First-principles data

* methylated a-SiO2 slab modeling SiOCH, bearing 2.8 Si-CH3 groups and 1.4 OH groups per nm², reaction [C4H9O3P]H* + Ru(EtCp)2 → [C4H9O3P]Ru(EtCp)* + EtCpH (Ru(EtCp)2 = bis(ethylcyclopentadienyl)ruthenium) at a full inhibitor layer of butylphosphonic acid (bound by BuPO3H2 + OH* → PC4H10O3* + H2O; 0.7 per nm²), 1.45 nm² cell: r2SCAN+rVV10 (remark: one patch of a glass that a learned potential made; the slab may have a lower form) reacting H-C distance at the transition state 1.44 Å, reacting Ru-O distance at the transition state 2.23 Å, reacting O-H distance at the transition state 1.17 Å, reacting Ru-C distance at the transition state (shortest of 5) 2.12 Å, reacting Ru-C distance at the transition state (longest of 5) 3.07 Å